Re in P63/mmc, Ru on Re's site | r2SCAN meta-GGA | Bader charge on Ru: -0.28 e | atomic magnetic moment of ruthenium: 0.0 μ_B | Ω_rel: -1.3 Å3 | d_min(Ru-Re): 2.72 Å
one oxygen atom introduced into the amorphous W₂N structure, top of the lowest-barrier long-range migration path in one cell, tungsten neighbors at 1.96, 2.03 and 2.05 Å | r2SCAN meta-GGA (remark: a learned potential made the glass) | Bader charge on O: -1.14 e | rough estimate of the partial volume of oxygen: 4.7 Å3 | maximum host-atom displacement d_max (found for tungsten): 0.52 Å
ZnInGaO4 in R3m, interstitial F, ordered model, charge -1, no free-carrier scattering, 1e20 defects/cm³, 300 K, relaxation-time approximation | r2SCAN + T-matrix and Boltzmann transport (remark: this method missed its lab check on dopants that give free carriers; the defect's scattering is probably a little low; the real, disordered material conducts heat much less well) | frequency below which phonons contribute 50% of κ_L: 1.5 THz | phonon MFP at 50% thermal conductivity accumulation: 230 nm
monoclinic Hf₀.₅Zr₀.₅O₂ (P21/c) alloyed with La and Nb at 12.5% and 12.5% of the metal sites, respectively, cell and ions relaxed to zero stress, single Hf₁₂Zr₁₂La₄Nb₄O₆₄ SQS cell | r2SCAN meta-GGA (remark: not checked against measurements) | min(a_pc, b_pc, c_pc): 5.201 Å | intermediate axis length of the pseudocubic unit cell: 5.229 Å | pseudocubic long-axis length: 5.424 Å
alpha-AlF3 in R-3c, Fe on Al's site | DD-RSH-CAM (remark: a further charge may be stable; this method missed its lab check) | lowest value of q among the stable charge states: -1 e
CaSi2 in R-3m, interstitial O | r2SCAN + defect scattering theory (remark: not checked against measurements) | isotropic average of the dilute-limit defect resistivity per at.%: 21.9 μΩ cm per at.% | specific residual resistivity along the a axis (dilute limit): 9.24 μΩ cm per at.% | c-axis residual resistivity per atomic percent in the dilute limit: 47.1 μΩ cm per at.%
interface-adjacent O vacancy for o-Hf₀.₅Zr₀.₅O₂(100) on a-SiO₂, 0.3 Å into the orthorhombic Hf0.5Zr0.5O2 from interface 1, total charge +2, reaction: H in the O vacancy + H on a nearby anion → the vacancy + H2 | r2SCAN + harmonic transition-state theory (remark: one path at one site in one model; an end point may not be fully relaxed; more than one step, with one saddle converged; only H's modes are counted, with one too many at the saddle; no tunnelling; not checked against measurements) | forward H/D kinetic isotope effect at 125 °C: 1.2 | forward H/D kinetic isotope effect at 400 °C: 1.1
surface reaction CH₃CH* → CH₂CH* + H* on the Si-terminated MnP-type RhSi(011) surface (axes b < a < c) | RPBE//rev-vdW-DF2 (remark: not checked against measurements) | reaction energy for separately adsorbed reactants and products: 0.10 eV
CdMe2 adsorbed on bare Cu(111), coverage 1.14 per nm², reacted: split into CdCH3 (on Cu) and CH3 (on Cu), 1 Cd-C bond opened | r2SCAN+rVV10 (remark: this method missed its lab check; other products may be lower) | reaction energy for chemisorption from the gas, with reaction at the surface (negative = exothermic): -1.68 eV
TiO₂ in the rutile structure, (100) film clamped to the lattice of SnO2, space group Pnn2, the ideal rutile cell's axes | r2SCAN+rVV10 (remark: not checked against measurements) | lattice constant a: 4.352 Å | length of lattice vector b: 4.747 Å | c: 3.201 Å | V_cell/Z: 33.06 Å3
clean wurtzite ZnO(101̄0), surface Zn atom (bonded to 3 O; 1.0 Å below the adsorbate-free surface's top heavy atom) beside the adsorbed product of the step Hf(NEtMe)4 → Hf(NEtMe)3* + NEtMe*, adsorbate coverage of 0.75 per nm² | r2SCAN ΔSCF on r2SCAN+rVV10 geometries (remark: its lab check passed, but had no case like this; the product may have lower forms) | Zn 2p3/2 CLS relative to the substrate component: 0.70 eV | initial-state contribution to the Zn 2p3/2 core-level shift relative to the substrate peak: 0.80 eV | final-state (screening) contribution to the Zn 2p3/2 binding energy shift from the substrate line: -0.10 eV
Sc₂Ir₅SiB₂ in P4/mbm, geometry optimized at the r²SCAN level | PBEsol + Boltzmann transport with a constant relaxation time (remark: the same calculation in r2SCAN missed its lab check on Hall coefficients for a constant mean free path; so anisotropic that a polycrystal's value can lie far from the mean) | ordinary Hall coefficient R_0 at 295 K in a weak field parallel to a (negative for electron-like carriers): -1.66 ×10⁻¹⁰ m³/C | 295 K low-field ordinary Hall coefficient (B along c, electrons negative, holes positive): -24.9 ×10⁻¹⁰ m³/C | directional mean of the ordinary Hall coefficient for ω_cτ ≪ 1 at 295 K (R_H < 0 for electrons): -9.41 ×10⁻¹⁰ m³/C
beta-Si₃N₄, iridium-on-silicon substitution | G₀W₀@r2SCAN + r2SCAN relaxation energies (remark: spin-orbit coupling matters here, and is left out; less sure for a partly filled d or f shell; an unsure finite-size correction; the carriers may be the host's own; a charge may not be stable; the host's gap may be too narrow; not converged with the cell's size; not checked against measurements) | (4-/5-) CTL above the VBM: 5.84 eV
abstraction reaction SiH₃I + H → SiH₃ + HI in the gas phase | ωB97X-D3(BJ) | reaction entropy change ΔS at 298 K and a pressure of 1 bar: 38.4 J/(mol K) | zero-point energy correction to the reaction enthalpy: 3.1 kJ mol⁻¹
monoclinic Hf₀.₅Zr₀.₅O₂ (P21/c) alloyed with Sc and Ta at 6.25% and 6.25% of the metal sites, respectively, cell and ions relaxed to zero stress, single Hf₁₄Zr₁₄Sc₂Ta₂O₆₄ SQS cell | r2SCAN+rVV10 | effective number of nearest neighbors of Ta: 6.7 | average bond distance of Ta to its bonded neighbors: 2.045 Å | effective number of nearest neighbors of O: 3.4 | average bond distance of O to its bonded neighbors: 2.127 Å
diamond cubic Si in Fd-3m, interstitial C next to interstitial H, charge 0, spin 1/2, about C1 symmetry | HSE06 hybrid DFT | combined contribution of all carbon atoms to the net spin magnetisation: 0.02 electrons | combined contribution of all hydrogen atoms to the net spin magnetisation: 0.00 electrons | combined contribution of all silicon atoms to the net spin magnetisation: 0.98 electrons